Computed values

| Compound | Symmetry | Case | Theory | Remark | Result |
|---|---|---|---|---|---|
| Ru3P2 | P-3m1 | - | PET-OMAD-S (machine-learned potential) | - | Voigt–Reuss–Hill shear modulus 79.79 GPa; VRH Young's modulus 214.4 GPa; c11 359.4 GPa; c12 219.8 GPa; c13 176.2 GPa; c33 254.3 GPa |
| AsPS₄Sc₆ | Pmmm, no. 47 | superlattice with 1/1 periodicity | PET-OMat-S (machine-learned potential) | - | Voigt–Reuss–Hill shear modulus 55.23 GPa; VRH Young's modulus 138.7 GPa; Poisson's ratio from the Hill-averaged bulk and shear moduli 0.255; vL (polycrystal) 6.674 km s⁻¹; vt (polycrystal) 3.825 km s⁻¹; Debye temperature from elastic constants 478.6 K |
| Cr4Fe2AlGa | Pmmm | 1 + 1 superlattice | SevenNet-0 (machine-learned potential) | - | Voigt–Reuss–Hill shear modulus 71.06 GPa; VRH Young's modulus 191.8 GPa; Poisson's ratio from the Hill-averaged bulk and shear moduli 0.349; vL (polycrystal) 6.453 km s⁻¹; vt (polycrystal) 3.104 km s⁻¹; Debye temperature from elastic constants 457.4 K |
| AgAuIn₄ | P4/mbm, no. 127 | superlattice with 2/2 periodicity | PET-MAD-S 1.6 (machine-learned potential) | - | Voigt–Reuss–Hill shear modulus 10.93 GPa; VRH Young's modulus 30.79 GPa; Poisson's ratio from the Hill-averaged bulk and shear moduli 0.409; vL (polycrystal) 2.740 km s⁻¹; vt (polycrystal) 1.077 km s⁻¹; Debye temperature from elastic constants 128.8 K |
| CN₂Zr₆ | P3̄1m, no. 162 | - | MACE-MPA-0 (machine-learned potential) | - | Voigt–Reuss–Hill shear modulus 66.34 GPa; VRH Young's modulus 170.4 GPa; c11 264.9 GPa; c12 67.24 GPa; c13 72.12 GPa; c33 232.3 GPa |
| Ti4IrCu | P4/mmm | - | MACE-MPA-0 (machine-learned potential) | - | Voigt–Reuss–Hill shear modulus 66.37 GPa; VRH Young's modulus 174.7 GPa; c11 242.7 GPa; c12 121.8 GPa; c13 126.4 GPa; c33 195.2 GPa |
| ordered Ta₂Mo₀.₅W₀.₅Fe | P4/mmm, no. 123 | superlattice with 1/1 periodicity | MACE-MPA-0 (machine-learned potential) | - | Voigt–Reuss–Hill shear modulus 99.39 GPa; VRH Young's modulus 266.0 GPa; c11 468.5 GPa; c12 176.2 GPa; c13 180.5 GPa; c33 454.9 GPa |
| CGaLa₂Sc | P4/mmm, no. 123 | - | PET-OMAD-S (machine-learned potential) | - | Voigt–Reuss–Hill shear modulus 30.79 GPa; VRH Young's modulus 79.95 GPa; c11 135.2 GPa; c12 18.88 GPa; c13 35.04 GPa; c33 149.2 GPa |
| ordered NbCo₂Al₀.₅Ga₀.₅ | P4/mmm, no. 123 | superlattice with 1/1 periodicity | MACE-MPA-0 (machine-learned potential) | - | Voigt–Reuss–Hill shear modulus 62.36 GPa; VRH Young's modulus 170.3 GPa; Poisson's ratio from the Hill-averaged bulk and shear moduli 0.365; vL (polycrystal) 5.969 km s⁻¹; vt (polycrystal) 2.749 km s⁻¹; Debye temperature from elastic constants 391.8 K |
| AgAsGa₃PSe₂ | Pm, no. 6 | superlattice with 2/2 periodicity | PET-MAD-S 1.6 (machine-learned potential) | - | Voigt–Reuss–Hill shear modulus 27.75 GPa; VRH Young's modulus 72.26 GPa; Poisson's ratio from the Hill-averaged bulk and shear moduli 0.302; vL (polycrystal) 4.335 km s⁻¹; vt (polycrystal) 2.309 km s⁻¹; Debye temperature from elastic constants 269.4 K |
| ordered Cd₀.₅Hg₀.₅Te | P3m1, no. 156 | superlattice with 2/2 periodicity | Stillinger-Weber (force field) | - | Voigt–Reuss–Hill shear modulus 17.04 GPa; VRH Young's modulus 45.08 GPa; Poisson's ratio from the Hill-averaged bulk and shear moduli 0.323; vL (polycrystal) 3.058 km s⁻¹; vt (polycrystal) 1.563 km s⁻¹; Debye temperature from elastic constants 161.2 K |
| FeGaMnMo | F4̄3m, no. 216 | - | MACE-MPA-0 (machine-learned potential) | - | Voigt–Reuss–Hill shear modulus 79.81 GPa; VRH Young's modulus 210.9 GPa; c11 250.6 GPa; c12 170.0 GPa; c44 125.8 GPa; Poisson's ratio from the Hill-averaged bulk and shear moduli 0.321 |
| BCSc₄ | P4̄m2, no. 115 | superlattice with 2/2 periodicity | PET-MAD-S 1.6 (machine-learned potential) | - | Voigt–Reuss–Hill shear modulus 39.07 GPa; VRH Young's modulus 94.24 GPa; Poisson's ratio from the Hill-averaged bulk and shear moduli 0.206; vL (polycrystal) 5.953 km s⁻¹; vt (polycrystal) 3.622 km s⁻¹; Debye temperature from elastic constants 447.8 K |
| ordered TaTeSe₁.₅S₁.₅ | C2, no. 5 | superlattice with 2/2 periodicity | PET-MAD-S 1.6 (machine-learned potential) | - | Voigt–Reuss–Hill shear modulus 23.50 GPa; VRH Young's modulus 56.16 GPa; Poisson's ratio from the Hill-averaged bulk and shear moduli 0.195; vL (polycrystal) 3.078 km s⁻¹; vt (polycrystal) 1.895 km s⁻¹; Debye temperature from elastic constants 215.5 K |
| Li₂O₂Sr | I4₁/amd, no. 141 | - | rigid-ion Morse (force field) | - | Voigt–Reuss–Hill shear modulus 27.32 GPa; VRH Young's modulus 71.26 GPa; c11 102.0 GPa; c12 13.17 GPa; c13 43.30 GPa; c33 182.1 GPa |
| Hf2Zr2C3S | Cmm2 | 2 + 2 superlattice | SevenNet-0 (machine-learned potential) | - | Voigt–Reuss–Hill shear modulus 121.5 GPa; VRH Young's modulus 309.0 GPa; Poisson's ratio from the Hill-averaged bulk and shear moduli 0.272; vL (polycrystal) 6.540 km s⁻¹; vt (polycrystal) 3.662 km s⁻¹; Debye temperature from elastic constants 504.5 K |
| CrFeGeSi | P4/nmm, no. 129 | superlattice with 1/1 periodicity | MACE-MPA-0 (machine-learned potential) | - | Voigt–Reuss–Hill shear modulus 46.43 GPa; VRH Young's modulus 125.2 GPa; Poisson's ratio from the Hill-averaged bulk and shear moduli 0.348; vL (polycrystal) 5.246 km s⁻¹; vt (polycrystal) 2.531 km s⁻¹; Debye temperature from elastic constants 370.5 K |
| BaMgNSrZn | Pmmm, no. 47 | superlattice with 1/1 periodicity | PET-MAD-S 1.6 (machine-learned potential) | - | Voigt–Reuss–Hill shear modulus 27.10 GPa; VRH Young's modulus 66.62 GPa; highest Gamma-point phonon wavenumber of the calculated cell 589.2 cm-1; Poisson's ratio from the Hill-averaged bulk and shear moduli 0.229; vL (polycrystal) 4.276 km s⁻¹; vt (polycrystal) 2.534 km s⁻¹ |
| ordered SrPt₂Sn₀.₅Ge₀.₅Si | P4̄m2, no. 115 | superlattice with 1/1 periodicity | PET-MAD-S 1.6 (machine-learned potential) | - | Voigt–Reuss–Hill shear modulus 33.61 GPa; VRH Young's modulus 91.67 GPa; highest Gamma-point phonon wavenumber of the calculated cell 349.5 cm-1; Poisson's ratio from the Hill-averaged bulk and shear moduli 0.363; vL (polycrystal) 3.941 km s⁻¹; vt (polycrystal) 1.825 km s⁻¹ |
| MoCoNi3 | Cm | - | MACE-MPA-0 (machine-learned potential) | - | Voigt–Reuss–Hill shear modulus 100.8 GPa; VRH Young's modulus 263.5 GPa; highest Gamma-point phonon wavenumber of the calculated cell 227.4 cm-1; Poisson's ratio from the Hill-averaged bulk and shear moduli 0.308; vL (polycrystal) 6.207 km s⁻¹; vt (polycrystal) 3.272 km s⁻¹ |
| AgBiSr | P6₃mc, no. 186 | - | PBEsol | - | Voigt–Reuss–Hill shear modulus 23.52 GPa; VRH Young's modulus 58.84 GPa; c11 96.61 GPa; c12 43.26 GPa; c13 27.82 GPa; c33 32.10 GPa |
| Ag₂CuNi | Cmmm, no. 65 | superlattice with 1/1 periodicity | EAM (force field) | - | Voigt–Reuss–Hill shear modulus 29.67 GPa; VRH Young's modulus 81.86 GPa; highest Gamma-point phonon wavenumber of the calculated cell 242.7 cm-1; Poisson's ratio from the Hill-averaged bulk and shear moduli 0.380; vL (polycrystal) 3.998 km s⁻¹; vt (polycrystal) 1.761 km s⁻¹ |
| CuLiP₂Sr₂ | Pmm2, no. 25 | superlattice with 2/2 periodicity | HSE06 | - | Voigt–Reuss–Hill shear modulus 39.03 GPa; VRH Young's modulus 94.64 GPa; Poisson's ratio from the Hill-averaged bulk and shear moduli 0.212; vL (polycrystal) 5.210 km s⁻¹; vt (polycrystal) 3.148 km s⁻¹; Debye temperature from elastic constants 371.9 K |
| Co4ZrTiSi4 | P4/mmm | 1 + 1 superlattice | PET-OMat-S (machine-learned potential) | - | Voigt–Reuss–Hill shear modulus 85.08 GPa; VRH Young's modulus 219.4 GPa; Poisson's ratio from the Hill-averaged bulk and shear moduli 0.290; vL (polycrystal) 6.851 km s⁻¹; vt (polycrystal) 3.729 km s⁻¹; Debye temperature from elastic constants 523.7 K |
| GeS₂Sc₃ | Immm, no. 71 | - | SevenNet-0 (machine-learned potential) | - | Voigt–Reuss–Hill shear modulus 29.42 GPa; VRH Young's modulus 79.08 GPa; Poisson's ratio from the Hill-averaged bulk and shear moduli 0.344; vL (polycrystal) 5.585 km s⁻¹; vt (polycrystal) 2.724 km s⁻¹; Debye temperature from elastic constants 341.7 K |
| CuRhZr₂ | Cmmm, no. 65 | superlattice with 1/1 periodicity | MACE-MPA-0 (machine-learned potential) | - | Voigt–Reuss–Hill shear modulus 30.97 GPa; VRH Young's modulus 85.81 GPa; Poisson's ratio from the Hill-averaged bulk and shear moduli 0.386; vL (polycrystal) 4.507 km s⁻¹; vt (polycrystal) 1.945 km s⁻¹; Debye temperature from elastic constants 251.1 K |
| GaOPZn | Pmc2₁, no. 26 | - | MACE-MPA-0 (machine-learned potential) | - | Voigt–Reuss–Hill shear modulus 34.35 GPa; VRH Young's modulus 92.08 GPa; highest Gamma-point phonon wavenumber of the calculated cell 397.2 cm-1; Poisson's ratio from the Hill-averaged bulk and shear moduli 0.340; vL (polycrystal) 5.502 km s⁻¹; vt (polycrystal) 2.708 km s⁻¹ |
| Pd₃Sc₂Sm | P4/mmm, no. 123 | - | MACE-MPA-0 (machine-learned potential) | - | Voigt–Reuss–Hill shear modulus 28.22 GPa; VRH Young's modulus 76.50 GPa; c11 115.2 GPa; c12 71.29 GPa; c13 69.74 GPa; c33 144.0 GPa |
| ordered Hf₀.₅Ti₀.₅In₀.₅Al₀.₅ | P4mm, no. 99 | - | PET-OMat-S (machine-learned potential) | - | Voigt–Reuss–Hill shear modulus 53.91 GPa; VRH Young's modulus 136.9 GPa; c11 178.1 GPa; c12 60.59 GPa; c13 64.29 GPa; c33 158.9 GPa |
| BiInSeTe | R3̄m, no. 166 | superlattice with 2/2 periodicity | PET-OMAD-S+D3(BJ) (machine-learned potential) | doubtful: it relaxed to a cell whose proportions differ from the given one's by over 8% | Voigt–Reuss–Hill shear modulus 17.15 GPa; VRH Young's modulus 45.49 GPa; c11 76.89 GPa; c12 31.48 GPa; c13 39.90 GPa; c33 40.90 GPa |
| ordered In₀.₅Ga₀.₅P | P3m1, no. 156 | superlattice with 3/3 periodicity | PBEsol | - | Voigt–Reuss–Hill shear modulus 39.07 GPa; VRH Young's modulus 99.51 GPa; Poisson's ratio from the Hill-averaged bulk and shear moduli 0.274; Vickers hardness HV from an empirical formula 5.899 GPa; vL (polycrystal) 5.272 km s⁻¹; vt (polycrystal) 2.943 km s⁻¹ |
| GeNb₂SiTa | Pmc2₁, no. 26 | superlattice with 4/4 periodicity | PET-MAD-S 1.6 (machine-learned potential) | - | Voigt–Reuss–Hill shear modulus 94.94 GPa; VRH Young's modulus 240.2 GPa; Poisson's ratio from the Hill-averaged bulk and shear moduli 0.265; vL (polycrystal) 5.561 km s⁻¹; vt (polycrystal) 3.143 km s⁻¹; Debye temperature from elastic constants 411.7 K |